| Crystal | Space group | Method | Result |
|---|---|---|---|
| ScTiBe2Si2 | P-3m1, trigonal | r2SCAN | Sc-site Vzz 0.31 ×10²¹ V/m²; ηQ(Sc) 0.00; magnitude of CQ(Sc) 1.65 MHz; highest Sc NQR frequency 0.354 MHz; Ti-site Vzz -1.77 ×10²¹ V/m²; ηQ(Ti) 0.00 |
| Au4SnSb | P1, triclinic | r2SCAN | Sn-site Vzz -6.72 ×10²¹ V/m²; ηQ(Sn) 0.94; Sb-site Vzz -8.33 ×10²¹ V/m²; ηQ(Sb) 0.10; magnitude of CQ(Sb) 109 MHz; highest Sb NQR frequency 32.7 MHz |
| TaNi6Cu5 | P2/m, monoclinic | r2SCAN | Ta-site Vzz 2.52 ×10²¹ V/m²; ηQ(Ta) 0.67; magnitude of CQ(Ta) 193 MHz; highest Ta NQR frequency 39.5 MHz |
| YRh2In2 | P2_1/m, monoclinic | r2SCAN | Y-site Vzz 12.6 ×10²¹ V/m²; ηQ(Y) 0.41 |
| RbHgSiTe3 | C2/m, monoclinic | r²SCAN+rVV10 | Rb-site Vzz 2.28 ×10²¹ V/m²; ηQ(Rb) 0.52; magnitude of CQ(Rb) 7.36 MHz; highest Rb NQR frequency 3.84 MHz; Si-site Vzz -2.80 ×10²¹ V/m²; ηQ(Si) 0.13 |
| Sc4ZnSnO | Cmcm | r2SCAN | Zn-site Vzz -0.25 ×10²¹ V/m²; ηQ(Zn) 0.08; magnitude of CQ(Zn) 0.727 MHz; highest Zn NQR frequency 0.218 MHz; Sn-site Vzz -4.25 ×10²¹ V/m²; ηQ(Sn) 0.04 |
| YCoBC | P4/nmm, tetragonal | r2SCAN | Y-site Vzz 4.83 ×10²¹ V/m²; ηQ(Y) 0.00; Co-site Vzz 0.76 ×10²¹ V/m²; ηQ(Co) 0.00; magnitude of CQ(Co) 7.73 MHz; highest Co NQR frequency 1.66 MHz |
| CsRbNaP | P-3m1, trigonal | r²SCAN+rVV10 | P-site Vzz 0.188 ×10²¹ V/m²; ηQ(P) 0.00 |
| Rb4LiPa3S8 | R-3m | r²SCAN+rVV10 | Li-site Vzz 0.02 ×10²¹ V/m² |
| KIn(TeO3)2 | Pnma, orthorhombic | r2SCAN | K-site Vzz 1.78 ×10²¹ V/m²; ηQ(K) 0.07; magnitude of CQ(K) 2.59 MHz; highest K NQR frequency 1.30 MHz; In-site Vzz -1.73 ×10²¹ V/m²; ηQ(In) 0.91 |
| RbMnAlTe3 | Cmcm, orthorhombic | r²SCAN+rVV10 | Rb-site Vzz 1.21 ×10²¹ V/m²; ηQ(Rb) 0.17; magnitude of CQ(Rb) 3.91 MHz; highest Rb NQR frequency 1.97 MHz; Mn-site Vzz 3.72 ×10²¹ V/m²; ηQ(Mn) 0.08 |
| Sr2AuGa4Al3 | P-4m2, tetragonal | r2SCAN | Sr-site Vzz 1.31 ×10²¹ V/m²; ηQ(Sr) 0.74; magnitude of CQ(Sr) 9.68 MHz; highest Sr NQR frequency 1.54 MHz |
| V2Fe2Co2GeSi | P-4m2, tetragonal | r2SCAN | Ge-site Vzz 0.23 ×10²¹ V/m²; ηQ(Ge) 0.00; magnitude of CQ(Ge) 1.11 MHz; highest Ge NQR frequency 0.184 MHz; Si-site Vzz 0.02 ×10²¹ V/m² |
| SrYbH2Cl2 | P4mm, tetragonal | r2SCAN | Sr-site Vzz 0.20 ×10²¹ V/m²; ηQ(Sr) 0.00; magnitude of CQ(Sr) 1.48 MHz; highest Sr NQR frequency 0.247 MHz; H-site Vzz -0.04 ×10²¹ V/m²; ηQ(H) 0.21 |
| Cs7Nb(SO4)6 | R-3, rhombohedral | r2SCAN | Nb-site Vzz -1.43 ×10²¹ V/m²; ηQ(Nb) 0.00; magnitude of CQ(Nb) 11.1 MHz; highest Nb NQR frequency 1.85 MHz; S-site Vzz 6.10 ×10²¹ V/m²; ηQ(S) 0.03 |
| SrAu5Si2Bi | P4/mmm | r2SCAN | Sr-site Vzz 3.75 ×10²¹ V/m²; ηQ(Sr) 0.00; magnitude of CQ(Sr) 27.6 MHz; highest Sr NQR frequency 4.60 MHz; Si-site Vzz -0.77 ×10²¹ V/m²; ηQ(Si) 0.00 |
| Ni6Cu5Al | Immm, orthorhombic | r2SCAN | Al-site Vzz -0.83 ×10²¹ V/m²; ηQ(Al) 0.14; magnitude of CQ(Al) 2.95 MHz; highest Al NQR frequency 0.881 MHz |
| BaAg2CrSe4 | I222, orthorhombic | r²SCAN+rVV10 | Ag-site Vzz -11.4 ×10²¹ V/m²; ηQ(Ag) 0.36; Ba-site Vzz -3.42 ×10²¹ V/m²; ηQ(Ba) 0.51; magnitude of CQ(Ba) 19.5 MHz; highest Ba NQR frequency 10.2 MHz |
| AgSn3Cl7 | P2_1, monoclinic | r²SCAN+rVV10 | Ag-site Vzz -7.04 ×10²¹ V/m²; ηQ(Ag) 0.50 |
| kukharenkoite Ba2Ce(CO3)3F | - | r²SCAN+U | F-site Vzz 1.15 ×10²¹ V/m²; ηQ(F) 0.84 |
| ZnCrO4 (zinc chromate) | P2_1/c, monoclinic | r2SCAN | Zn-site Vzz 3.21 ×10²¹ V/m²; ηQ(Zn) 0.18; magnitude of CQ(Zn) 9.46 MHz; highest Zn NQR frequency 2.82 MHz; Cr-site Vzz 2.39 ×10²¹ V/m²; ηQ(Cr) 0.89 |
| Sc6AsSe3 | P2_1/m, monoclinic | r2SCAN | As-site Vzz -6.65 ×10²¹ V/m²; ηQ(As) 0.67; magnitude of CQ(As) 50.0 MHz; highest As NQR frequency 26.8 MHz |
| RbAg2AuSe2 | Pnnm | r²SCAN+rVV10 | Rb-site Vzz -2.53 ×10²¹ V/m²; ηQ(Rb) 0.25; magnitude of CQ(Rb) 8.18 MHz; highest Rb NQR frequency 4.13 MHz; Ag-site Vzz -11.6 ×10²¹ V/m²; ηQ(Ag) 0.76 |
| Sc2IBr2 | C2/m, monoclinic | r²SCAN+rVV10 | I-site Vzz 14.2 ×10²¹ V/m²; ηQ(I) 0.05; magnitude of CQ(I) 236 MHz; highest I NQR frequency 70.8 MHz |